Computed values

HSE06 (partly with r2SCAN force constants) + T-matrix predicts that a molybdenum substitutional in cubic C (carbon) (Fd$\bar{3}$m) (charge +1, 1 unpaired electron) (remark: not checked against measurements; leaves out scattering by the defect's spin or reorientation; rough, as its electronic state depends on the k-points) has a phonon-scattering resonance frequency f$_{res}$ of 3.1 THz.

HSE06 (partly with r2SCAN force constants) + T-matrix gives a substitutional calcium impurity at the carbon site in 3C-silicon carbide (F$\bar{4}$3m) (charge +3, 1 unpaired electron, Ca relaxed off the site) (remark: not checked against measurements; the defect's scattering is probably a little low; a weak resonance can come from the cell's size; leaves out scattering by the defect's spin or reorientation; from a small supercell, whose images affect the defect strongly) a phonon-scattering resonance frequency f$_{res}$ of 2.6 THz.